DFT results

Calculations on HfAuZn2 (F-43m) with DFT (LDA) yield a formation enthalpy of -0.3 eV atom⁻¹.